Simulation summary

Al on Si's site with added H near the interface of nitrided SiO2 on the polar faces of 4H-SiC, 5.8 Å into the 4H-SiC from interface 1, the Si face, (0001), of 4H-SiC against nitrided SiO2
functional: DFT (r2SCAN)
remark: one site in one model; a metastable level in HSE06; the same calculation in HSE06 missed its lab check
defect level (-1/-2) above E_V of 4H-SiC: 1.45 eV